Calculated properties

Within HSE06-D3(BJ)//r2SCAN+rVV10 with a CCSD(T) cluster correction, the etch step (*O)SiF3 + F(g) → *O• + SiF4(g) (F• breaking the last Si-O back bond, from the Si side; once the site has reacted with 1 HF) on F-decorated α-quartz SiO₂(0001), 9.7 F per nm² (1.44 nm² cell) (remark: this method missed its lab check on barriers; semilocal DFT tends to lower or remove radicals' barriers) is found to have a forward activation barrier starting from the adsorbed reactant of 0.72 eV, an E_TS − E_separated reactants of 0.76 eV, a reverse activation energy from the adsorbed products of 1.58 eV and an E_a,overall (largest rise from any state to a later one, incl. desorption) of 0.76 eV. Within r2SCAN+rVV10, the reaction SnH3* + H* → SnH2* + H2(g) (elimination from an adsorbed fragment; the group's H leaves with the other site's H) at two bonded surface atoms (Ge-SnH3 and Ge-H) on hydrogen-passivated germanium (110) surface outside the reaction site (1.36 nm² cell) (remark: not checked against measurements) is found to have an E_act of 1.48 eV and a reverse activation energy from the adsorbed products of 0.33 eV.